Computed values

At the DFT (PBE) level, the (10-10) surface plane of Mg₂ZnO₃ [No. 164] (7.8 Å thick film) shows an EA of 4.09 eV.
At the DFT (r2SCAN) level, a sheet of Bi₂Br₃Cl₃ (remark: doubtful) shows an EA of 4.20 eV.